Crystal, Symmetry, System, Method, Mean electron effective mass [m_e]
CaSeO4, I41/a, -, AM05, 0.55
monoclinic C3H3BrN2O3, "P21/m, monoclinic", -, LDA, 3.96
cubic Ba2HgMoO6, "Fm-3m, cubic", -, PBEsol, 2.66
monoclinic NaAl2S3I, "Cm, monoclinic", on the lattice of AgAl2S3I, mBJ, 0.51
rhombohedral MnB2GeO6, "R-3, rhombohedral", spins ferromagnetic, PBEsol, 0.67
cooperite (platinum(II) sulfide), -, "+1.5% biaxial strain in the (001) plane, other dimensions held", r2SCAN, 1.00
rhombohedral PbBi2S4, "R-3m, rhombohedral", -, vdW-DF-C09, 0.18
triclinic Na2ZnBr2I2, "P1, triclinic", -, HSE06, 0.38